First-principles data

A Zn atom (neighbours O at 2.01, 2.02, 2.36 and 2.50 Å; H at 1.53 Å; nearest metal Ga at 2.80 Å; 1.53 Å from the defect) at an O vacancy holding two H (charge 0; as two H on metals; the missing O was bonded to 2 In and 1 Ga; nearest metals Ga at 1.9 Å, In at 2.0 Å, In at 2.5 Å, Zn at 3.1 Å and Ga at 3.4 Å) in amorphous InGaZnO4 generated with a cooling rate of 3 K/ps was studied in HSE06 ΔSCF on r2SCAN geometries (remark: not checked against measurements; a learned potential made the glass), where its XPS chemical shift ΔE_b of the Zn 2p level relative to its mean in the defect-free film equals -0.15 eV.